First-principles data

InN (P63mc) with Ge on 6.25% of the In sites (2.0×10²¹ cm⁻³), periodic array of neutral dopants, at the undoped r2SCAN lattice, no spin-orbit coupling
functional: TASK on r²SCAN geometries
remark: not checked against measurements
dopant-induced energy shift of the lowest-lying state split from the valence-band edge: -0.606 eV
spectral weight in the lowest-energy level arising from valence band edge splitting: 8 %
doping shift ΔEv of the second-lowest-energy component of the split VB edge: -0.044 eV
spectral weight of the second-lowest sublevel of the split valence band edge: 84 %

4H-SiC (P63mc) with Tl on 1.56% of the Si sites (7.6×10²⁰ cm⁻³), periodic array of neutral dopants, site beside 4 C (hexagonal), at the undoped r2SCAN lattice, site symmetry 3m, no spin-orbit coupling
functional: HSE06 on r²SCAN geometries
remark: not checked against measurements; another form is close in energy, and other methods may prefer it; the valence band edge is ill-defined
ΔE on doping, lowest split VBM level (majority spin): -0.238 eV
share of the majority-spin VBM spectral weight carried by the lowest split level: 29 %
doping-induced energy shift of the second-lowest VBM sublevel, majority spin: 0.100 eV
spectral weight of the second-lowest-energy component of the split valence band maximum in the majority-spin channel: 67 %

Ta-substituted cubic SrTiO₃ (Pm-3m) ([Ta] = 2.1×10²¹ cm⁻³, 12.5% of Ti sites), regularly spaced neutral dopants, constrained to the pristine r2SCAN cell, no SO coupling
functional: LAK on r²SCAN geometries
remark: not checked against measurements; forms that distort the whole host were lower
dopant-induced energy shift of the lowest-lying state split from the valence-band edge: -0.329 eV
spectral weight in the lowest-energy level arising from valence band edge splitting: 28 %
doping shift ΔEv of the second-lowest-energy component of the split VB edge: -0.126 eV
spectral weight of the second-lowest sublevel of the split valence band edge: 72 %

Hf-substituted In₂O₃ (Ia-3, 1.56% of In atoms replaced, dopant density 4.8×10²⁰ cm⁻³), ordered neutral dopants, site CN = 6 (O neighbors), undoped-host lattice (r2SCAN), site sym. 2, w/o SOC
functional: LAK on r²SCAN geometries
remark: not checked against measurements; another form is close in energy, and other methods may prefer it
dopant-induced energy shift of the lowest-lying state split from the valence-band edge: -0.156 eV
spectral weight in the lowest-energy level arising from valence band edge splitting: 11 %
doping shift ΔEv of the second-lowest-energy component of the split VB edge: -0.010 eV
spectral weight of the second-lowest sublevel of the split valence band edge: 86 %